{"compound": "Pt lattice-matched in-plane to an Os(0001) substrate", "method": "rev-vdW-DF2", "remark": "the same calculation in r2SCAN+rVV10 missed its lab check on wetting; the program warned about an electronic state", "binding energy per atom of the first monolayer against free atoms (positive if bound) [eV]": 6.56}
{"compound": "pseudomorphic V on Au(110)", "method": "rev-vdW-DF2", "remark": "the same calculation in r2SCAN+rVV10 missed its lab check on wetting; the program warned about an electronic state", "binding energy per atom of the first monolayer against free atoms (positive if bound) [eV]": 4.61}
{"compound": "Pd lattice-matched in-plane to an Nb(110) substrate", "method": "RPBE", "remark": "the same calculation in r2SCAN+rVV10 missed its lab check on wetting", "binding energy per atom of the first monolayer against free atoms (positive if bound) [eV]": 4.10, "energy per atom to bury the first monolayer under the substrate's top layer [eV]": 0.84}
{"compound": "pseudomorphic Co on Ti(0001)", "method": "r²SCAN+rVV10", "remark": "this method missed its lab check on wetting; the slab's magnetism may be an artefact", "binding energy per atom of the first monolayer against free atoms (positive if bound) [eV]": 4.75, "energy per atom to bury the first monolayer under the substrate's top layer [eV]": 0.01}